Computed values

Q: What does r2SCAN meta-GGA give for Mg2ZrPd9 (space group P4/mmm)?
A: The unscreened plasma energy of free electrons is 4.38 eV, the least unscreened plasma energy over polarisations is 3.47 eV, the lowest plasmon is 8.41 eV, the sunlight absorbed by an opaque piece is 40 %, the daylight through a 10 nm film is 13 % and the width of hyperbolic range is 0.00 eV.

Q: What does r2SCAN meta-GGA give for Mg₆PdPt₂ (space group P-3m1, trigonal)?
A: The formation energy is -0.62 eV/atom.

Q: What does HSE06 hybrid DFT give for CrVS₃ (space group R-3, rhombohedral)?
A: The computed least direct gap is 1.52 eV.

Task: estimate the r2SCAN meta-GGA result for La₄Pd₂O (space group I4/mmm, tetragonal).
Answer: permittivity at 633 nm (ε1) 0.13 and permittivity at 633 nm (ε2) 15